First-principles data

We ran r2SCAN on the Zn(Cu) defect in monoclinic CuCo2MnN [#10] (1 in 6) and found that its DOS within ~0.4 eV of EF is 0.541 states/eV per atom, its spin polarisation of the electronic states near the Fermi level is -51.99 %, its net spin magnetisation per cell is 38.86 μ_B and its maximum local spin moment is 3.243 μ_B.
When Sb substituting for Te in HfSTe [P-3m1] (1 in 8) is calculated with LDA, the DOS within ~0.4 eV of EF is 0.329 states/eV per atom.
When Pt2Au19Cu14 [R-3] (far pair) is calculated with r2SCAN, the DOS within ~0.4 eV of EF is 0.295 states/eV per atom.
When Ti3Cu3O [Fd-3m] is calculated with optPBE-vdW, the DOS within ~0.4 eV of EF is 0.929 states/eV per atom.
When the Cu(Au) defect in trigonal Sn2AuCo [#164] (11.1% Cu) is calculated with PBEsol, the DOS within ~0.4 eV of EF is 0.601 states/eV per atom.
When the neutral N(i) defect in rhombohedral Y8Ge3SbTe4 [#166] (32-atom cell) is calculated with HSE06, the DOS within ~0.4 eV of EF is 0.131 states/eV per atom.
When La substituting for Sc in K2ScRuO6 [Fm-3m] (1 in 4) is calculated with PBEsol, the DOS within ~0.4 eV of EF is 0.412 states/eV per atom.
When the neutral V(Y) defect in tetragonal Sc2Y2CSb2 [#139] (35-atom cell) is calculated with r2SCAN, the DOS within ~0.4 eV of EF is 0.624 states/eV per atom.
We ran r2SCAN on the Nb(Pt) defect (next to 6 Te) in mitrofanovite Pt3Te4 (1 in 12) and found that its DOS within ~0.4 eV of EF is 0.389 states/eV per atom.
When a neutral V vacancy (16-fold site) in Ti2V11 [R-3m] (52-atom cell) is calculated with LDA, the DOS within ~0.4 eV of EF is 1.385 states/eV per atom.
When CaPd6In6 [C2/m] is calculated with WC, the DOS within ~0.4 eV of EF is 0.468 states/eV per atom.
We ran LDA on the Cr(Al) defect in NiAs-type AlAs [#194] (1 in 18) and found that its DOS within ~0.4 eV of EF is 0.234 states/eV per atom, its spin polarisation of the electronic states near the Fermi level is 10.95 %, its net spin magnetisation per cell is 2.752 μ_B and its maximum local spin moment is 2.758 μ_B.
When YTa7Se4 [Imm2] (far pair) is calculated with rev-vdW-DF2, the DOS within ~0.4 eV of EF is 0.504 states/eV per atom.
When Al substituting for Ga in TiPt2Ga [Pmmn] (1 in 8) is calculated with r²SCAN+D3(BJ)+SOC, the DOS within ~0.4 eV of EF is 0.528 states/eV per atom.
We ran SCAN on tetragonal AlPd5Hf [#123] and found that its DOS within ~0.4 eV of EF is 0.205 states/eV per atom.
We ran PBEsol on the neutral Sc(Pd) defect (next to 3 In and 6 Sc) in hexagonal In4Pd2Sc3 [#174] (27-atom cell) and found that its DOS within ~0.4 eV of EF is 0.576 states/eV per atom.